DFT results

At the DFT-PBE level, KC8 in Fddd, #70 shows a unit-cell edge length a of 4.979 Å, a b lattice parameter of 8.624 Å, a lattice constant c of 21.49 Å, a D_calc of 1.946 g/cc and a mean nearest-neighbour distance of 1.615 Å. In experiments on it, a = 4.94, c = 21.345 Å (KC8 type, on the paper's own axes). At the DFT (LDA) level, ZnMnTe2 in Pmmm (+2.25% biaxial strain in the (010) plane, other dimensions held) shows a magnetization M of 0.00 μB/atom. At the DFT-PBEsol level, Cd4HgSe5 in P3m1 (+2.4% biaxial strain in the (0001) plane) shows a strain energy of 7.786 meV atom⁻¹ and a direction-averaged in-plane stress σip (positive for tension) of 1.906 GPa. According to MACE-MPA-0 (machine-learned potential), Sn2Cu3Fe3 in P-6m2, #187 has a Voigt–Reuss–Hill shear modulus of 39.29 GPa, an aggregate Young's modulus Y (VRH) of 105.1 GPa, a c11 of 158.0 GPa, a c12 of 89.02 GPa, a c13 of 75.95 GPa and a c33 of 171.2 GPa. According to MACE-MPA-0 (machine-learned potential), AlScO3 in R3c, #161 (+1.2% uniaxial deformation along [11-20]) has a strain energy of 1.273 meV atom⁻¹ and a σ (uniaxial, tension positive) of 3.410 GPa. At the optB88-vdW level, a 2D form of Pb3Ge5S3Se5 (fixed Sn3Ge5S3Se5 cell) shows a calculated direct band gap of 1.105 eV. According to DFT-PBEsol, ordered Ga0.75Al0.25As in I-42m, #121 (+1% uniaxial deformation along [100]) has an average electron effective mass of 0.05 m_0. At the DFT-r2SCAN level, HgMn2Te3 in I-4m2, #119 (remark: not the ground state; doubtful: it includes the strain energy of another functional's geometry) shows a heat of formation of -0.43 eV atom⁻¹.